First-principles data

compound & system & theory & remark & ¹¹⁵In NMR quadrupolar coupling parameter C_Q [MHz] \\
\hline
amorphous InGaZnO$_4$ & In atom (bonded to 6 O; 3.64 Å from the defect) at interstitial H (charge -1; as H on metal; nearest metals Zn at 1.6 Å, Zn at 1.8 Å, In at 2.7 Å, In at 2.7 Å and Zn at 3.2 Å) & HSE06 on r2SCAN geometries & such values missed their lab check, which had only other elements; a learned potential made the glass; usually not the lowest form at this charge; includes a lasting rearrangement of the glass; the sign means little, as η is near 1 & 284 \\